First-principles data

Formula; Symmetry; System; Method; Result
eulytine (Bi4Si3O12); -; substitutional Cd impurity at the Bi site, sublattice concentration 1/8; r²SCAN+D3(BJ); substitutional energy 2.38 eV
GaSiO3; P-31m; (11-20) surface, 9.4 Å film; HSE06; calculated band-gap energy 4.77 eV
Pt2 Se10 Sn2 Ta1; P-3m1; neutral F in an interstitial position, supercell of 45 atoms; HSE06+D3(BJ); electronic DOS in a window of about ±0.4 eV centered on the Fermi energy 0.079 states/eV per atom
Nb13Au3; Amm2; -; MS1; electronic DOS in a window of about ±0.4 eV centered on the Fermi energy 0.835 states/eV per atom